Calculated properties

β-Si3N4(0001) covered with NH2 (6.0 nm⁻²) and NH (6.0 nm⁻²), band of the rock of NH2 bonded to Hf and Si (mixed with the twist of NH2 bonded to Hf and Si; one mode per cell) at the reacting site after the step N-H* + HfI4 → N-HfI3* + HI, 1.5 nm² cell by rev-vdW-DF2 (remark: such values missed their lab check in r2SCAN+rVV10; the product may have lower forms; less sure, as it couples to atoms that were held) => harmonic wavenumber 685 cm-1
intermediate complex in the ligand exchange NiCl2 + SiH2Cl2 → NiHCl + SiHCl3 in the gas phase, triplet, with both the old and the new bonds by PW6B95-D3(BJ)//ωB97X-D3(BJ) (ωB97X-V for some structures) (remark: not checked against measurements) => enthalpy at 298 K relative to the separated reactants 14.8 kJ/mol
a-InGaZnO (In:Ga:Zn = 3:1:1), In atom (with a share of the trapped electrons; neighbours O at 2.13, 2.19, 2.19 and 2.22 Å; nearest metal In at 3.01 Å; 1.68 Å from the defect) at an O vacancy (charge 0; the missing O was bonded to 3 In; nearest metals In at 1.7 Å, In at 1.9 Å, In at 2.0 Å, In at 3.6 Å and Zn at 3.7 Å) by HSE06 on r²SCAN geometries (remark: such values missed their lab check, which had only other elements; a learned potential made the glass) => quadrupole coupling C_Q of ¹¹⁵In -182 MHz, field-gradient asymmetry η 0.22
reaction SiH3CH3* → CH3* + SiH3* on Si-terminated IrSi(011) (axes b < a < c) precovered with 7.6 Si per nm², 1.57 nm² cell by RPBE//rev-vdW-DF2 (remark: not checked against measurements) => reaction energy (each species adsorbed separately) -0.86 eV
atomic O adsorbed on Mo(321) precovered with 1.2 ethylbenzene per nm², 1.67 nm² cell, PhEt: ethylbenzene by r²SCAN+rVV10//rev-vdW-DF2 (remark: the same calculation in rev-vdW-DF2 missed its lab check on clean surfaces; the clean surface's cell may differ in width) => change in adsorption energy from the clean surface (positive if weaker) -0.06 eV
bimolecular gas-phase insertion step GeH2 + WF6 → W(GeH2F)F5 by transition-state theory with Eckart tunneling on r²SCAN-D4//ωB97X-D3(BJ) (ωB97X-V for some structures) (remark: the same calculation in ωB97M-V missed its lab check on rates; may be far slower at low pressure) => log10 of the rate constant in cm³ molecule⁻¹ s⁻¹ (100 °C, high-pressure limit) -13.7, log10 of the rate constant in cm³ molecule⁻¹ s⁻¹ (200 °C, high-pressure limit) -13.4, log10 of the rate constant in cm³ molecule⁻¹ s⁻¹ (300 °C, high-pressure limit) -13.3, log10 of the rate constant in cm³ molecule⁻¹ s⁻¹ (400 °C, high-pressure limit) -13.1
short-circuited MIM structure (insulator: wurtzite AlN(0001), electrodes: IrAl(110)), 8 cation planes thick, CsCl-type IrAl strained to fit the film, abrupt single-domain model, polarized from bottom to top, with one N vacancy in the outermost layer at the bottom interface, one per 83 Å², neutral cell, planes counted from the interface that the polarization points away from by r²SCAN+rVV10 (remark: not checked against measurements; the electrode is strained by up to 5.8%; an electrode reconstructed) => defect-induced band shift relative to the Fermi level in cation plane 1 -0.02 eV, defect-induced band shift relative to the Fermi level in cation plane 2 -0.02 eV, defect-induced band shift relative to the Fermi level in cation plane 3 -0.01 eV, defect-induced band shift relative to the Fermi level in cation plane 4 -0.01 eV, defect-induced band shift relative to the Fermi level in cation plane 5 0.00 eV, defect-induced band shift relative to the Fermi level in cation plane 6 0.00 eV
AlN (aluminum nitride), Zr_Al–N_i center, charge -2 by r²SCAN (remark: such values missed their lab check) => initial-state N 1s binding-energy shift from the perfect crystal (one atom 1.1 Å from the defect's centre) -2.80 eV, initial-state N 1s binding-energy shift from the perfect crystal (mean over 2 atoms 1.9 Å from the defect's centre) -1.90 eV, initial-state N 1s binding-energy shift from the perfect crystal (one atom 2.6 Å from the defect's centre) -1.04 eV, initial-state N 1s binding-energy shift from the perfect crystal (one atom 2.9 Å from the defect's centre, the lower in value of 2 sorts there) -0.77 eV, initial-state N 1s binding-energy shift from the perfect crystal (one atom 2.9 Å from the defect's centre, the higher in value of 2 sorts there) -0.60 eV, initial-state N 1s binding-energy shift from the perfect crystal (one atom 3.0 Å from the defect's centre) -2.36 eV
reaction MoI* + H* → Mo* + HI* on Mo/Si-terminated tetragonal MoSi2(110) by optB88-vdW//rev-vdW-DF2 (remark: the same calculation in rev-vdW-DF2 missed its lab check; no saddle, and the path may rise further) => energy of the proposed path's top above the separately adsorbed reactants 1.81 eV
Si vacancy near the interface of HfO2/SiO2 on (110)-oriented Si, 4.4 Å into the Si from interface 4, the lower (110) face of Si against SiO2, at a site bonded to 4 Si by HSE06 (remark: one site in one model; this method missed its lab check) => isotropic Si-29 hyperfine coupling of the atom with the most spin (charge state +1) -174.0 MHz
the gas-phase silylation AlF3 + Si2Cl6 → Al(SiCl3)F2 + SiCl3F by r²SCAN-D4//ωB97X-D3(BJ) (remark: not checked against measurements) => reaction enthalpy at 298 K 28.3 kJ/mol
hafnon (hafnium silicate), Pt_Hf, with the pure elements as reservoirs by rev-vdW-DF2 with HSE06 band edges (remark: not checked against measurements) => formation energy with Fermi level in mid gap 12.13 eV, most stable charge with Fermi level in mid gap -1 e
cubic BN (boron nitride) in F-43m, C_B–Mg_B center, charge 0 by r²SCAN => Bader charge of N (one atom 3.0 Å from the defect's centre) -2.23 e, Bader charge of B (mean over 2 atoms 3.4 Å from the defect's centre) 2.19 e, Bader charge of B (one atom 3.8 Å from the defect's centre) 2.20 e
initially bare tetragonal SrTiO3(001), TiO2-ended, after replacing 7.4 O per nm² by S, 1.21 nm² cell by r²SCAN+rVV10 (remark: a rebuilt layer, which a real surface needn't reach) => highest occupied level of the slab's upper half (relative to vacuum) -6.27 eV, lowest unoccupied level of the slab's upper half (relative to vacuum) -5.01 eV
(001)-oriented polar orthorhombic Hf0.5Zr0.5O2 (space group Pca2_1) between short-circuited tantalum-terminated TaN(111) electrodes, 8 cation planes thick, ordered alloy, rock-salt TaN strained to fit the film, abrupt single-domain model, polarization counted from cubic fluorite, with 1/2 O added for each outermost cation at its top interface by PBEsol with a finer k-mesh on r²SCAN+rVV10 geometries (remark: not checked against measurements; an electrode reconstructed) => energy difference between the polarities (polarized up minus down) 0.37 J/m²
hexagonal TiB2 (titanium diboride) in P6/mmm, Bi_Ti by r²SCAN (remark: not checked against measurements; may not be converged with the cell's size) => solution energy (against bulk Bi and bulk Ti) 11.11 eV
a-In-Ga-O (cation ratio In:Ga = 2:1), O atom (neighbours Ga at 1.97 Å (which has 4 O), In at 2.17 Å (5 O), In at 2.22 Å (6 O), In at 2.24 Å (5 O); 2.65 Å from the defect) at an O vacancy (charge 0; the missing O was bonded to 4 In; nearest metals In at 1.8 Å, In at 1.9 Å, In at 2.4 Å, In at 2.5 Å and Ga at 3.5 Å), 1 eV broadening, energy scale calibrated to ZnO's measured peak by LAK with a full core hole on r²SCAN geometries (remark: such values missed their lab check; a learned potential made the glass) => onset of the O K-edge absorption (where the cross-section reaches 0.25 Mb) 532.04 eV, centroid of the O K-edge absorption (over 528 to 548 eV) 538.33 eV, peak energy of the O K-edge absorption (1st of 3 peaks) 533.4 eV, peak energy of the O K-edge absorption (2nd of 3 peaks) 536.2 eV, peak energy of the O K-edge absorption (3rd of 3 peaks) 538.9 eV
a-InGaZnO (In:Ga:Zn = 3:2:1), O atom (neighbours In at 2.09 Å (which has 6 O), In at 2.12 Å (6 O), In at 2.32 Å (6 O), In at 2.33 Å (5 O)), defect-free, quenched sample 8, 1 eV broadening, energy scale calibrated to ZnO's measured peak by r²SCAN with half a core hole (remark: not checked against measurements; a learned potential made the glass) => peak cross-section of the O K-edge absorption (1st of 3 peaks) 1.09 Mb, peak cross-section of the O K-edge absorption (2nd of 3 peaks) 0.95 Mb, peak cross-section of the O K-edge absorption (3rd of 3 peaks) 0.44 Mb
gaseous Hf(OMe)4(PMe3), name: tetramethoxo(trimethylphosphine)hafnium by G0W0@ωB97X-D3(BJ)//ωB97X-D3(BJ) (remark: not checked against measurements) => binding energy of occupied level 1 (counted from the highest, with levels of like energy grouped) 8.9 eV, binding energy of occupied level 2 (counted from the highest, with levels of like energy grouped) 9.5 eV, binding energy of occupied level 3 (counted from the highest, with levels of like energy grouped) 10.0 eV, binding energy of occupied level 4 (counted from the highest, with levels of like energy grouped) 10.5 eV, binding energy of occupied level 5 (counted from the highest, with levels of like energy grouped) 10.6 eV, binding energy of occupied level 6 (counted from the highest, with levels of like energy grouped) 12.1 eV
the reaction CH3CO* → CH3C* + O* on Rh(100) by rev-vdW-DF2 (remark: not checked against measurements) => reaction energy (each species adsorbed separately) -0.05 eV
Se-doped 3C-SiC (F-43m) with 3.12% of the C sites substituted (1.5×10²¹ cm⁻³), periodic array of neutral dopants, at the undoped r2SCAN lattice, no spin-orbit coupling by HSE06 on r²SCAN geometries (remark: not checked against measurements) => shift on doping of the lowest level into which the conduction band edge splits -0.799 eV, spectral weight of the lowest level into which the conduction band edge splits 32 %, shift on doping of the second-lowest level into which the conduction band edge splits 0.011 eV, spectral weight of the second-lowest level into which the conduction band edge splits 66 %
baddeleyite (zirconium dioxide), C_O–Si_Zr center, charge +3, spin 1/2, on the O site with 3 Zr at a mean 2.09 Å, about C1 symmetry, nucleus: C with 2 O at 1.33 to 1.37 Å, 1 Si at 1.85 Å and 1 Zr at 2.73 Å, part of the defect and with the most spin by r²SCAN on HSE06 geometries => net spin on the atom (in its Voronoi cell) 0.543 electrons
gaseous WOCl4(AsH3), name: (arsine)tetrachlorooxotungsten by G0W0@ωB97X-D3(BJ)//ωB97X-D3(BJ) (remark: not checked against measurements) => binding energy of occupied level 1 (counted from the highest, with levels of like energy grouped) 10.6 eV, binding energy of occupied level 2 (counted from the highest, with levels of like energy grouped) 10.9 eV, binding energy of occupied level 3 (counted from the highest, with levels of like energy grouped) 11.6 eV, binding energy of occupied level 4 (counted from the highest, with levels of like energy grouped) 11.7 eV, binding energy of occupied level 5 (counted from the highest, with levels of like energy grouped) 13.0 eV, binding energy of occupied level 6 (counted from the highest, with levels of like energy grouped) 13.1 eV
heavily doped ZnSe (F-43m) with 1.56% substitution of Se by Cl ([Cl] = 3.4×10²⁰ cm⁻³), periodic array of neutral dopants, at the undoped r2SCAN lattice, no spin-orbit coupling by LAK on r²SCAN geometries (remark: not checked against measurements) => Fermi level above the conduction band edge 0.771 eV